| compound | case | functional | remark | result |
|---|---|---|---|---|
| a-In-Ga-O (cation ratio In:Ga = 3:1) | In atom (bonded to 6 O at 2.10 to 2.31 Å), no defects, quench #1 | r2SCAN with semicore states | such values missed their lab check, which had only other elements; a learned potential made the glass | ¹¹⁵In NMR quadrupolar coupling parameter C_Q -183 MHz |
| O$_{2}$ adsorbed on TiN(111) terminated by a complete O layer on the sites of the next N layer | coverage 1.08 per nm², reacted: split into 2 × O (on Ti), 1 O-O bond opened | rev-vdW-DF2 | not checked against measurements; an idealized termination; other products may be lower | energy of reactive adsorption from the gas phase, negative for exothermic adsorption -4.09 eV |
| HfCp2Cl2 adsorbed on amorphous Al2O3 with 7.2 OH per nm² | coverage 0.90 per nm², intact | r2SCAN+rVV10 | one small patch, and a learned potential made the glass; the surface is metastable, as it has a lower form | shortest Hf-O bond length between adsorbate and surface 2.14 angstrom; length of the shortest O-H···Cl H-bond, measured from the surface H atom to the acceptor 2.12 angstrom; largest Δr(Hf–Cl) upon adsorption 0.284 angstrom; largest Δr(Hf–C) upon adsorption 0.052 angstrom; largest adsorption-induced change in C-C bond length -0.015 angstrom |
| non-crystalline Ga$_{2}$O$_{3}$ | H that isn't a hydroxyl's at an O vacancy holding one H (charge 0; with one electron trapped on metals) | HSE06 on r2SCAN geometries | not checked against measurements; a learned potential made the glass; such forms are almost never the stable ones; some sites may ionize in a larger cell | mean value of the isotropic ¹H hyperfine parameter over 23 sites 69 MHz; isotropic part of the hydrogen-1 hyperfine tensor (lowest of 23 sites) -40 MHz; A$_{iso}$(¹H) (maximum of 23 sites) 299 MHz; 1σ spread in A$_{iso}$(¹H) across 23 sites 85 MHz; isotropic ¹H hyperfine coupling (mean over the 7 sites where it's bonded to 1 Ga) 106 MHz; isotropic ¹H hyperfine coupling (mean over the 13 sites where it's bonded to 2 Ga) 44 MHz |
| otherwise H-covered Si(001)-2×1 | band of the bend of GeH bonded to Ge and Si (the lower in wavenumber of 2 such; one mode per cell) at the reacting site after the step GeH3* → GeH* + H2(g) (at the two atoms of one dimer (Ge-GeH3 and Ge-H)), 2.4 nm² cell | DFT-PBEsol | not checked against measurements; the product may have lower forms; rough, from few k-points | infrared band strength per cell, summed over the two in-plane axes 32 km/mol |
| OH-terminated α-quartz SiO$_{2}$(0001) with 9.7 geminal OH groups per nm² | ordered monolayer of the aminosilane C16H34F3NSi (O-H* + R-SiMe2(NMe2) → O-SiMe2R* + HNMe2, R = 12,12,12-trifluorododecyl) | rev-vdW-DF2 | this kind of calculation missed its lab check | grafting density giving the lowest per-molecule energy (of 1.95, 2.44 and 3.25) 1.95 molecules/nm² |
| a single W adatom on Ta(110) under 1.5% of biaxial compression | - | transition-state theory on PBEsol with r2SCAN+rVV10's prefactor | not checked against measurements | adatom hop rate per path along the easy diffusion direction at 25 °C 0.79 s⁻¹; adatom hop rate per path along the easy diffusion direction at 100 °C 250 s⁻¹; adatom hop rate per path along the easy diffusion direction at 250 °C 180000 s⁻¹; adatom hop rate per path along the easy diffusion direction at 400 °C 6.7e+06 s⁻¹ |
| tetragonal (P42/nmc) HfO2 with Ca on 6.25% of the cation sites and compensating vacancies on 3.12% of the O sites | stress-free, one quasi-random Hf30Ca2O62 cell | DFT-PBEsol | not checked against measurements; the tetragonal cell is distorted, and is tetragonal only on average | shortest pseudocubic lattice parameter 5.087 angstrom; intermediate edge length of the pseudocubic cell 5.088 angstrom; longest pseudocubic lattice constant 5.127 angstrom |